At the r2SCAN level, an O atom (bonded to 3 Ga; 3.52 Å from the defect) at interstitial H (charge +1; as a hydroxyl; nearest metals Ga at 2.5 Å, Ga at 2.6 Å, In at 2.7 Å, Ga at 2.7 Å and In at 2.9 Å) in amorphous In-Ga oxide (In:Ga = 1:2) (remark: such values missed their lab check; a learned potential made the glass; includes a lasting rearrangement of the glass) shows a quadrupole coupling C_Q of ¹⁷O of 5.88 MHz and a field-gradient asymmetry η of 0.63.